Within SevenNet-l3i5 (machine-learned potential), Al1 Ga2 In3 P6 (space group No. 5) is found to have a mean atomic volume of 24 Å3/atom.